1. β-gallium oxide, Zn-Li pair ($\mathrm{Zn_{Ga}}$–$\mathrm{Li_{i}}$), charge +2, spin 1, on the Ga site with 4 O at a mean 1.84 Å, about Cs symmetry, nucleus: O with 1 Li at 1.89 Å and 2 Ga at 1.89 to 2.02 Å, with the most spin, mean of 2 alike: DD-PBE0 on HSE06 geometries isotropic ¹⁷O hyperfine coupling a -37.0 MHz, axial ¹⁷O hyperfine coupling b (A∥ = a + 2b) -60.5 MHz, quadrupole coupling eQVzz/h of ¹⁷O -12.1 MHz, net spin on the atom (in its Voronoi cell) 0.786 electrons
2. hafnium oxide (#29), Ti-H pair ($\mathrm{Ti_{Hf}}$–$\mathrm{H_{i}}$), charge +2, spin 1/2, about C1 symmetry, nucleus: O with 1 Ti at 2.07 Å, 2 Hf at 2.16 to 2.31 Å and 1 O at 2.23 Å, with the most spin: r²SCAN on HSE06 geometries (remark: the electron may be partly the host's own; in a test radical the isotropic part was over 25% off the all-electron value) isotropic ¹⁷O hyperfine coupling a -83.1 MHz, axial ¹⁷O hyperfine coupling b (A∥ = a + 2b) -78.5 MHz
3. ordered Hf$_{0.5}$Zr$_{0.5}$O$_2$ (#7), Ta-Y pair ($\mathrm{Ta_{Hf}}$–$\mathrm{Y_{Zr}}$), polar orthorhombic phase, Hf and Zr in alternate (001) planes, charge +1, spin 1/2, about C1 symmetry, nucleus: O with 2 Hf at 2.11 to 2.16 Å, 1 Y at 2.38 Å and 1 O at 2.39 Å, with the most spin: DD-PBE0 on HSE06 geometries (remark: a lower, rearranged state exists) isotropic ¹⁷O hyperfine coupling a -45.1 MHz, axial ¹⁷O hyperfine coupling b (A∥ = a + 2b) -99.7 MHz, quadrupole coupling eQVzz/h of ¹⁷O -10.9 MHz, net spin on the atom (in its Voronoi cell) 0.642 electrons
4. α-Al2O3 (R-3c), Cl on O's site next to Ge on Al's site, charge -1, spin 1/2, about C1 symmetry, nucleus: O with 4 Al at 1.87 to 1.99 Å, 2.78 Å from the atom with the most spin, mean of 2 alike: HSE06 isotropic ¹⁷O hyperfine coupling a -58.5 MHz, axial ¹⁷O hyperfine coupling b (A∥ = a + 2b) -6.06 MHz, quadrupole coupling eQVzz/h of ¹⁷O 2.46 MHz, field-gradient asymmetry η 0.40, net spin on the atom (in its Voronoi cell) 0.052 electrons, net s spin on the atom (in its PAW sphere) 0.006 electrons
5. α-quartz SiO2 (P3221), Re on Si's site, charge +1, spin 1, about C2 symmetry, nucleus: O with 1 Si at 1.66 Å and 1 Re at 1.83 Å, 1.83 Å from the atom with the most spin, mean of 2 alike: DD-PBE0 on HSE06 geometries isotropic ¹⁷O hyperfine coupling a -7.96 MHz, axial ¹⁷O hyperfine coupling b (A∥ = a + 2b) 7.45 MHz, quadrupole coupling eQVzz/h of ¹⁷O -5.67 MHz, net spin on the atom (in its Voronoi cell) 0.154 electrons
6. zircon-type hafnium silicate, Ti-Y pair ($\mathrm{Ti_{Hf}}$–$\mathrm{Y_{Hf}}$), charge 0, spin 1/2, about C1 symmetry, nucleus: O with 1 Si at 1.67 Å, 1 Ti at 2.18 Å and 1 Y at 2.33 Å, with the most spin: DD-PBE0 on HSE06 geometries isotropic ¹⁷O hyperfine coupling a -69.6 MHz, axial ¹⁷O hyperfine coupling b (A∥ = a + 2b) -83.9 MHz, quadrupole coupling eQVzz/h of ¹⁷O -7.77 MHz, net spin on the atom (in its Voronoi cell) 0.524 electrons
7. rutile germanium dioxide (#136), Fe at the Ge position ($\mathrm{Fe_{Ge}}$), charge -1, spin 5/2, about D2h symmetry, nucleus: O with 2 Ge at 1.83 Å and 1 Fe at 1.99 Å, 1.99 Å from the atom with the most spin, mean of 2 alike: r²SCAN on HSE06 geometries (remark: in a test radical the isotropic part was over 25% off the all-electron value) isotropic ¹⁷O hyperfine coupling a -18.0 MHz, axial ¹⁷O hyperfine coupling b (A∥ = a + 2b) -2.23 MHz
8. baddeleyite (zirconia), Ga-Sc pair ($\mathrm{Ga_{Zr}}$–$\mathrm{Sc_{Zr}}$), charge -1, spin 1/2, about C1 symmetry, nucleus: O with 1 Ga at 1.92 Å and 2 Zr at 2.03 to 2.15 Å, 2.73 Å from the atom with the most spin: r²SCAN on HSE06 geometries (remark: this charge is never the stable one; in a test radical the isotropic part was over 25% off the all-electron value) isotropic ¹⁷O hyperfine coupling a -5.37 MHz, axial ¹⁷O hyperfine coupling b (A∥ = a + 2b) -5.29 MHz
9. rutile titanium dioxide (#136), Tc at the Ti position ($\mathrm{Tc_{Ti}}$), charge +2, spin 1/2, about C2 symmetry, nucleus: O with 3 Ti at 1.93 to 1.97 Å, 5.45 Å from the atom with the most spin, mean of 4 alike: DD-PBE0 on HSE06 geometries isotropic ¹⁷O hyperfine coupling a -1.98 MHz, axial ¹⁷O hyperfine coupling b (A∥ = a + 2b) -0.09 MHz, quadrupole coupling eQVzz/h of ¹⁷O 1.46 MHz, net spin on the atom (in its Voronoi cell) 0.001 electrons
10. magnesium oxide, Ga-Li pair ($\mathrm{Ga_{Mg}}$–$\mathrm{Li_{Mg}}$), charge +1, spin 1/2, about Cs symmetry, nucleus: O with 1 Ga at 1.99 Å, 4 Mg at 2.08 to 2.18 Å and 1 Li at 2.18 Å, 3.0 Å from the atom with the most spin, mean of 2 alike: r²SCAN on HSE06 geometries (remark: HSE06, which gave the structure, may spread the hole too far; in a test radical the isotropic part was over 25% off the all-electron value) isotropic ¹⁷O hyperfine coupling a -1.91 MHz, axial ¹⁷O hyperfine coupling b (A∥ = a + 2b) -3.61 MHz
11. Si2N2O (Cmc21), Mn on Si's site, charge +1, spin 1, about C1 symmetry, nucleus: O with 1 Si at 1.66 Å and 1 Mn at 1.68 Å, 1.68 Å from the atom with the most spin: PBEsol on HSE06 geometries isotropic ¹⁷O hyperfine coupling a -1.95 MHz, axial ¹⁷O hyperfine coupling b (A∥ = a + 2b) 2.78 MHz, quadrupole coupling eQVzz/h of ¹⁷O -4.11 MHz, net spin on the atom (in its Voronoi cell) 0.038 electrons
12. InGaZnO4 (P2/m), W on In's site, Ga and Zn ordered in rows, charge +1, spin 1, on the In site with 6 O at a mean 2.19 Å, about C2h symmetry, nucleus: O with 1 Ga at 1.96 Å and 3 In at 2.19 to 2.23 Å, 3.94 Å from the atom with the most spin, mean of 4 alike: HSE06 (remark: sensitive to the k-mesh) isotropic ¹⁷O hyperfine coupling a -2.64 MHz, axial ¹⁷O hyperfine coupling b (A∥ = a + 2b) -0.49 MHz, quadrupole coupling eQVzz/h of ¹⁷O -1.39 MHz, field-gradient asymmetry η 0.82, net spin on the atom (in its Voronoi cell) 0.004 electrons, net s spin on the atom (in its PAW sphere) 0.001 electrons